According to HISS, rhombohedral Sr2AsCl (R-3m, #166) has a calculated minimum direct band gap of 2.247 eV.
At the PBEsol level, cubic MgHfNiCu (F-43m, #216) (remark: without LO-TO splitting) shows a maximum zone-center phonon frequency (no LO-TO splitting) of 292 cm⁻¹.
At the r2SCAN level, Y6RuIn2 (P-62m) shows an a of 8.544 angstrom and a unit-cell parameter c of 3.963 angstrom.
At the PBEsol level, Mn substituting for Pd (site 1 of 2) in D022 TaPd3 (I4/mmm) (1 in 27) shows a N(E) within ~0.4 eV of EF of 0.422 states/eV per atom, an electron spin polarization in an energy window around EF of -8.40 %, a total magnetic moment per cell of 3.401 Bohr magnetons and a largest local magnetic moment (spin contribution) of 3.067 Bohr magnetons.
At the PBEsol+DMFT level, Ru substituting for Cu in chalcostibite CuSbS2 (Pnma) (1 in 8) shows a largest persistent d-electron local moment in the paramagnet of 0.555 Bohr magnetons and a largest unscreened (instantaneous) d-shell local moment of 1.448 Bohr magnetons.
At the SevenNet-l3i5 (machine-learned potential) level, rhombohedral Sc4IrNi2 (R-3m, #166) shows a formation energy per atom of -0.61 eV per atom.
At the PET-MAD-S 1.6 (machine-learned potential) level, trigonal WTiSi2C4 (P3m1, #156) (remark: doubtful: the cell is unstable against strain in DFT) shows an isotropic shear modulus μ (Hill approximation) of 101.9 GPa, an E_Hill of 260.6 GPa, an elastic modulus C11 of 339.8 GPa, an elastic modulus C12 of 101.8 GPa, an elastic modulus C13 of 116.9 GPa and an elastic modulus C33 of 427.4 GPa.
According to PET-OMat-S (machine-learned potential), Mg4Ag5Bi (P4/mmm) has a lowest zone-center optical phonon frequency (negative if imaginary) of 27.39 cm⁻¹.
At the LDA level, cubic PbTe2 (Pa-3, #205) shows a calculated minimum direct band gap of 0.536 eV.
According to HSE06, Cl substituting for O (ClO) (site 1 of 3) in orthorhombic cadmium gallium oxide (CdGa2O4) (Ama2, #40) (1/24 substitution) (remark: doubtful: it includes the strain energy of another functional's geometry) has a substitution energy of 2.17 eV.
At the r2SCAN+SOC level, a neutral Rh vacancy in Ca2RhAl3 (R-3m) (24-atom cell, from the pure elements) shows a defect formation enthalpy ΔHf of 2.48 eV.
At the PBEsol+DMFT level, tetragonal Pd2MnTe4 (I4_1/amd, #141) shows a largest persistent d-electron local moment in the paramagnet of 3.277 Bohr magnetons and a largest unscreened (instantaneous) d-shell local moment of 3.507 Bohr magnetons.
According to r2SCAN, As substituting for Sb (AsSb) in tetradymite-type Sb2SeTe2 (R-3m, #166) (3.85% As doping) has a calculated gap between the highest occupied and lowest unoccupied levels of 0.139 eV.
According to HSE06, a tetragonal Sr4CaS5(100) slab (I4/mmm, #139) (4.2 Å thick) has an avg. NN distance rNN of 2.769 angstrom, a film thickness measured between the outermost atomic centers of 2.482 angstrom and a shortest nearest-neighbor distance of 2.680 angstrom.
At the r2SCAN+SOC level, Cl substituting for Se (ClSe) in tetragonal Pd5HgSe (P4/mmm, #123) (1/4 substitution) (remark: doubtful: it includes the strain energy of another functional's geometry) shows a substitution energy of 1.56 eV.
At the LDA level, As substituting for S (AsS) (site 2 of 4) in rhombohedral HgZn2S3 (R3, #146) (1/24 substitution) (remark: doubtful: it includes the strain energy of another functional's geometry) shows a substitution energy of 2.25 eV.